Computed values

Within HSE06 band edges on the r2SCAN+rVV10 line-up, a zero-bias MIM junction of FE ZrO₂(111) (Pca2_1) with Ru(0001) on both sides (6 cation planes thick, hcp Ru strained to fit the film, abrupt single-domain model, polarization counted from cubic fluorite, with 1/2 O added and 1/2 H added for each outermost cation at its top interface, polarized toward the top interface) (remark: this method missed its lab check) is found to have an electron injection barrier at the electrode from which the polarization points away of 2.11 eV, an electron Schottky barrier height with polarization pointing toward the interface of 2.72 eV, a hole injection barrier at the electrode from which the polarization points away of 3.42 eV and an EF − EV at the interface that the polarisation points towards of 2.82 eV.
a shorted capacitor of wurtzite AlN (0001) between Cr(001) electrodes (8 cation planes thick, bcc Cr strained to fit the film, abrupt single-domain model) was studied in HSE06 band edges on the r2SCAN+rVV10 line-up (remark: this method missed its lab check; sensitive to spin), where its electron injection barrier at the electrode from which the polarization points away equals 2.44 eV, its electron Schottky barrier height with polarization pointing toward the interface equals 2.45 eV, its hole injection barrier at the electrode from which the polarization points away equals 3.23 eV and its EF − EV at the interface that the polarisation points towards equals 3.22 eV.
Within LDA on r2SCAN+rVV10 geometries, a zero-bias MIM junction of FE HfO₂(111) (Pca2_1) with Ru(0001) on both sides (6 cation planes thick, hcp Ru strained to fit the film, abrupt single-domain model, polarization counted from cubic fluorite, with 1/2 O added and 1/2 H added for each outermost cation at its top interface, polarized toward the top interface) (remark: the same calculation in HSE06 missed its lab check) is found to have an electron injection barrier at the electrode from which the polarization points away of 1.79 eV, an electron Schottky barrier height with polarization pointing toward the interface of 1.96 eV, a hole injection barrier at the electrode from which the polarization points away of 2.52 eV and an EF − EV at the interface that the polarisation points towards of 2.34 eV.
a capacitor at V = 0 (film: wurtzite Ga₀.₆₇Sc₀.₃₃N (0001), both electrodes: HfN (111) with Hf termination) (8 cation planes thick, ordered alloy with zigzag chains of the rarer cation, rock-salt HfN strained to fit the film, single domain) was studied in PBEsol on r2SCAN+rVV10 geometries (remark: the same calculation in HSE06 missed its lab check; an interface reacted; sensitive to the k-mesh), where its electron injection barrier at the electrode from which the polarization points away equals 1.15 eV, its electron Schottky barrier height with polarization pointing toward the interface equals 0.89 eV, its hole injection barrier at the electrode from which the polarization points away equals 1.84 eV and its EF − EV at the interface that the polarisation points towards equals 2.10 eV.
a shorted capacitor of polar (Pca21) Hf0.5Zr0.5O2 (001) between Ti-ended TiN(111) electrodes (8 cation planes thick, ordered alloy, rock-salt TiN strained to fit the film, abrupt single-domain model, polarization counted from cubic fluorite, with W in place of the metal of the electrode's first plane at its top interface, polarized toward the top interface) was studied in HSE06 band edges on the r2SCAN+rVV10 line-up (remark: this method missed its lab check), where its electron injection barrier at the electrode from which the polarization points away equals 1.39 eV, its electron Schottky barrier height with polarization pointing toward the interface equals 2.02 eV, its hole injection barrier at the electrode from which the polarization points away equals 4.38 eV and its EF − EV at the interface that the polarisation points towards equals 3.75 eV.
Within HSE06 band edges on the r2SCAN+rVV10 line-up, a short-circuited Mo(110)/wurtzite Al₀.₆₇Sc₀.₃₃N(0001)/Mo(110) capacitor (8 cation planes thick, ordered alloy with zigzag chains of the rarer cation, bcc Mo strained to fit the film, abrupt single-domain model, with Al in place of all the outermost cations at its top interface, polarized away from the top interface) (remark: this method missed its lab check) is found to have an electron injection barrier at the electrode from which the polarization points away of 1.32 eV, an electron Schottky barrier height with polarization pointing toward the interface of 1.79 eV, a hole injection barrier at the electrode from which the polarization points away of 2.98 eV and an EF − EV at the interface that the polarisation points towards of 2.51 eV.
a zero-bias MIM junction of FE ZrO₂(001) (Pca2_1) with W(110) on both sides (8 cation planes thick, bcc W strained to fit the film, abrupt single-domain model, polarization counted from cubic fluorite, with 1/2 O added for each outermost cation at its top interface, polarized away from the top interface) was studied in HSE06 band edges on the r2SCAN+rVV10 line-up (remark: this method missed its lab check), where its electron injection barrier at the electrode from which the polarization points away equals 1.93 eV, its electron Schottky barrier height with polarization pointing toward the interface equals 2.33 eV, its hole injection barrier at the electrode from which the polarization points away equals 3.62 eV and its EF − EV at the interface that the polarisation points towards equals 3.22 eV.
a capacitor at V = 0 (film: wurtzite Al₀.₈₆B₀.₁₄N (0001), both electrodes: VN (111) with N termination) (8 cation planes thick, ordered alloy with zigzag chains of the rarer cation, rock-salt VN strained to fit the film, single domain) was studied in PBEsol with a finer k-mesh on r2SCAN+rVV10 geometries (remark: the same calculation in HSE06 missed its lab check; an electrode reconstructed; an interface reacted; sensitive to spin), where its electron injection barrier at the electrode from which the polarization points away equals 3.29 eV, its electron Schottky barrier height with polarization pointing toward the interface equals 3.10 eV, its hole injection barrier at the electrode from which the polarization points away equals 1.16 eV and its EF − EV at the interface that the polarisation points towards equals 1.35 eV.
Within TASK on r2SCAN+rVV10 geometries, a polar orthorhombic Hf₀.₅Zr₀.₅O₂(111) thin film (space group Pca2_1) with iridium (111) top and bottom electrodes shorted together (6 cation planes thick, ordered alloy, fcc Ir strained to fit the film, abrupt single-domain model, polarization counted from cubic fluorite, with 1/2 H added for each outermost cation at its top interface, polarized away from the top interface) (remark: the same calculation in HSE06 missed its lab check) is found to have an electron injection barrier at the electrode from which the polarization points away of 2.67 eV, an electron Schottky barrier height with polarization pointing toward the interface of 2.72 eV, a hole injection barrier at the electrode from which the polarization points away of 2.64 eV and an EF − EV at the interface that the polarisation points towards of 2.59 eV.
a shorted capacitor of polar (Pca21) ZrO2 (001) between Mo(110) electrodes (8 cation planes thick, bcc Mo strained to fit the film, abrupt single-domain model, polarization counted from cubic fluorite, with 1/2 F added for each outermost cation at its top interface, polarized away from the top interface) was studied in PBEsol on r2SCAN+rVV10 geometries (remark: the same calculation in HSE06 missed its lab check), where its electron injection barrier at the electrode from which the polarization points away equals 1.21 eV, its electron Schottky barrier height with polarization pointing toward the interface equals 1.19 eV, its hole injection barrier at the electrode from which the polarization points away equals 2.64 eV and its EF − EV at the interface that the polarisation points towards equals 2.67 eV.
Within LDA on r2SCAN+rVV10 geometries, a wurtzite Al₀.₆₇Sc₀.₃₃N(0001) capacitor with Ru(0001) electrodes under short-circuit boundary conditions (8 cation planes thick, ordered alloy with zigzag chains of the rarer cation, hcp Ru strained to fit the film, abrupt single-domain model, with 1/3 N added for each outermost cation at its top interface, polarized toward the top interface) (remark: the same calculation in HSE06 missed its lab check) is found to have an electron injection barrier at the electrode from which the polarization points away of 1.08 eV, an electron Schottky barrier height with polarization pointing toward the interface of 1.55 eV, a hole injection barrier at the electrode from which the polarization points away of 1.71 eV and an EF − EV at the interface that the polarisation points towards of 1.24 eV.
Within PBEsol with a finer k-mesh on r2SCAN+rVV10 geometries, a zero-bias junction of FE Hf₀.₅Zr₀.₅O₂(001) (Pca2_1) with Ta-terminated TaN(111) on both sides (8 cation planes thick, ordered alloy, rock-salt TaN strained to fit the film, abrupt single-domain model, polarization counted from cubic fluorite, with 1/2 O added and 1/2 H added for each outermost cation at its top interface, polarized away from the top interface) (remark: the same calculation in HSE06 missed its lab check; an electrode reconstructed; a band edge may be pinned at the Fermi level) is found to have an electron injection barrier at the electrode from which the polarization points away of 0.20 eV, an electron Schottky barrier height with polarization pointing toward the interface of 1.53 eV, a hole injection barrier at the electrode from which the polarization points away of 3.87 eV and an EF − EV at the interface that the polarisation points towards of 2.54 eV.
a zero-bias MIM junction of FE Hf₀.₅Zr₀.₅O₂(001) (Pca2_1) with Ni(110) on both sides (8 cation planes thick, ordered alloy, fcc Ni strained to fit the film, abrupt single-domain model, polarization counted from cubic fluorite) was studied in LDA on r2SCAN+rVV10 geometries (remark: the same calculation in HSE06 missed its lab check), where its electron Schottky barrier height with polarization pointing toward the interface equals 2.37 eV and its EF − EV at the interface that the polarisation points towards equals 1.64 eV.
a shorted capacitor of wurtzite Al0.67Sc0.33N (0001) between VN(001) electrodes (8 cation planes thick, ordered alloy with zigzag chains of the rarer cation, rock-salt VN strained to fit the film, abrupt single-domain model) was studied in PBEsol on r2SCAN+rVV10 geometries (remark: the same calculation in HSE06 missed its lab check; sensitive to spin), where its electron injection barrier at the electrode from which the polarization points away equals 1.15 eV, its electron Schottky barrier height with polarization pointing toward the interface equals 0.49 eV, its hole injection barrier at the electrode from which the polarization points away equals 1.37 eV and its EF − EV at the interface that the polarisation points towards equals 2.04 eV.
Within r2SCAN+rVV10, a Pca2_1 Hf₀.₅Zr₀.₅O₂(001) ferroelectric capacitor with Si-terminated CoSi₂(001) electrodes under short-circuit boundary conditions (8 cation planes thick, ordered alloy, fluorite-type CoSi2 strained to fit the film, abrupt single-domain model, polarization counted from cubic fluorite, with 1/2 H added for each outermost cation at its top interface, polarized away from the top interface) (remark: the same calculation in HSE06 missed its lab check; the electrode is strained by up to 5.1%) is found to have an electron injection barrier at the electrode from which the polarization points away of 1.39 eV, an electron Schottky barrier height with polarization pointing toward the interface of 1.52 eV, a hole injection barrier at the electrode from which the polarization points away of 3.19 eV and an EF − EV at the interface that the polarisation points towards of 3.06 eV.
Within PBEsol with a finer k-mesh on r2SCAN+rVV10 geometries, a zero-bias junction of FE HfO₂(001) (Pca2_1) with C-terminated TaC(111) on both sides (8 cation planes thick, rock-salt TaC strained to fit the film, single domain, polarization counted from cubic fluorite) (remark: the same calculation in HSE06 missed its lab check; an electrode reconstructed; an interface reacted) is found to have an electron Schottky barrier height with polarization pointing toward the interface of 3.12 eV and an EF − EV at the interface that the polarisation points towards of 1.39 eV.